Ge [P63/mmc], O on Ge's site at the I3 (T2) stacking fault on (0001), charge 0, relative to its site in the bulk; HSE06 on r²SCAN geometries (VASP) (remark: not checked against measurements); relative energy of the site with local hexagonal stacking at a distance of 1.2 Å from the middle of the fault: 0.075 eV; relative energy of the site with local cubic stacking at a distance of 2.1 Å from the middle of the fault: 0.049 eV; relative energy of the site with local cubic stacking at a distance of 4.5 Å from the middle of the fault: 0.048 eV
AlN [F-43m], Ca on Al's site at the intrinsic stacking fault on (111), charge -1, relative to its site in the bulk on the polar fault's lower-energy side; r²SCAN (VASP) (remark: not checked against measurements; uncertain by about 0.02 eV from the potential step across the fault); relative energy of the site with local hexagonal stacking 0.3 Å from the fault midplane on the cation-face side: 0.184 eV; E_site (hexagonal stacking, 2.2 Å from the fault midplane toward the anion face): 0.054 eV; site energy at 2.8 Å from the fault center toward the cation face (cubic stacking): 0.311 eV; E_site (cubic stacking, 4.7 Å from the fault midplane toward the anion face): -0.085 eV; E_site (cubic stacking, 12.3 Å from the fault midplane toward the anion face): -0.002 eV
Pt [Fm-3m, no. 225], Co impurity on the (111) surface, with respect to substitutional Co on a mid-terrace top-layer Pt site, unreconstructed stepped (332) surface with 12.8 Å wide terraces separated by close-packed, {111}-microfaceted B steps, one Co every 8.3 Å along the step direction; LDA on rescaled PBEsol geometries (remark: not checked against measurements); substitutional site energy at a step-edge Pt position: -0.08 eV; substitutional site energy at a surface-layer Pt position at the step bottom: 0.04 eV; energy of the adatom site at the step, with the extra Pt atom at its bulk chemical potential: 0.36 eV; energy of the terrace adatom site, with the extra Pt atom at its bulk chemical potential: 1.14 eV
Cu [Fm-3m, no. 225], Zn impurity on the (111) surface, with respect to substitutional Zn on a mid-terrace top-layer Cu site, unreconstructed stepped (332) surface with 11.7 Å wide terraces separated by close-packed, {111}-microfaceted B steps, one Zn every 7.6 Å along the step direction; r²SCAN+rVV10 on rescaled PBEsol geometries (remark: not checked against measurements; sensitive to the k-mesh); substitutional site energy at a step-edge Cu position: -0.08 eV; substitutional site energy at a surface-layer Cu position at the step bottom: 0.18 eV; energy of the adatom site at the step, with the extra Cu atom at its bulk chemical potential: 0.20 eV; energy of the terrace adatom site, with the extra Cu atom at its bulk chemical potential: 0.72 eV
Ag [Fm-3m], interstitial C at the coherent twin boundary on (111), relative to its lowest site in the bulk; r²SCAN (VASP) (remark: not checked against measurements); site energy ΔE for 3-fold Ag coordination, 0.0 Å from the central plane of the planar defect: 0.609 eV; site energy ΔE for 6-fold Ag coordination, 1.2 Å from the central plane of the planar defect: -0.091 eV; site energy ΔE for 6-fold Ag coordination, 3.6 Å from the central plane of the planar defect: 0.000 eV
Au [Fm-3m, no. 225], Ir solute atom at an Au lattice site, coherent TB on (111),, ΔE = E(site) − E(bulk site); PBEsol on rescaled r²SCAN geometries (VASP) (remark: not checked against measurements); relative energy of the site with local hexagonal stacking at a distance of 0.0 Å from the middle of the fault: 0.066 eV; relative energy of the site with local cubic stacking at a distance of 2.4 Å from the middle of the fault: 0.045 eV
BP [F-43m], interstitial Li at the coherent twin boundary on (111), a rotation twin, charge +1, relative to its lowest site in the bulk on the polar fault's lower-energy side; r²SCAN (VASP) (remark: not checked against measurements; uncertain by about 0.005 eV from the potential step across the fault); site energy E_site for a position adjacent to 3 B and 3 P, offset 0.1 Å from the middle of the fault toward the anion-polar face: -0.001 eV; site energy at 2.3 Å from the fault center toward the anion face, next to 4 P: 0.855 eV; E_site (2.3 Å from the fault midplane toward the cation face, neighbors: 4 B): 0.042 eV; site energy at 3.0 Å from the fault center toward the anion face, next to 4 B: 0.005 eV; site energy at 3.0 Å from the fault center toward the cation face, next to 4 P and 6 B: 0.889 eV; E_site (4.9 Å from the fault midplane toward the cation face, neighbors: 4 B): 0.046 eV
GaP [F-43m, no. 216], interstitial sodium at a coherent (111) twin boundary, rotation-type twin boundary, +1 charge state, with respect to its preferred bulk site on the energetically favored side of the polar interface; HSE06 on r²SCAN geometries (VASP) (remark: not checked against measurements; uncertain by about 0.005 eV from the potential step across the fault); site energy E_site for a position adjacent to 3 P and 3 Ga, offset 0.1 Å from the middle of the fault toward the anion-polar face: -0.542 eV
W [Im-3m, no. 229], Al impurity on the (110) surface, non-reconstructed (5 4 -1) slab, steps ∥ [1-11], 11.6 Å terraces, 8.2 Å of step per Al atom, E = 0 for Al occupying a first-layer W lattice site at the terrace center; r²SCAN+rVV10 on rescaled PBEsol geometries (remark: not checked against measurements); substitutional site energy at a step-edge W position: -0.23 eV; substitutional site energy at a surface-layer W position at the step bottom: 0.92 eV; energy of the adatom site at the step, with the extra W atom at its bulk chemical potential: -0.11 eV; energy of the terrace adatom site, with the extra W atom at its bulk chemical potential: 0.78 eV
CdSe [P6_3mc, no. 186], Li interstitial at the (0001) I2 stacking fault, net charge +1, measured from its minimum-energy bulk position on whichever side of the polar fault is lower in energy; HSE06 on r²SCAN geometries (VASP) (remark: not checked against measurements; uncertain by about 0.01 eV from the potential step across the fault); site energy at 1.3 Å from the fault center toward the anion face, next to 4 Se: -0.178 eV
SiC [P63mc], O on C's site at the single Shockley stacking fault (3,1) on (0001), 4H polytype, Zhdanov numbers counted towards the Si face, charge 0, relative to its cubic site in the bulk; HSE06 on r²SCAN geometries (VASP) (remark: not checked against measurements; a lower structure may be missing); site energy at 0.9 Å from the fault center toward the cation face (cubic stacking): -0.015 eV; E_site (cubic stacking, 1.6 Å from the fault midplane toward the anion face): -0.039 eV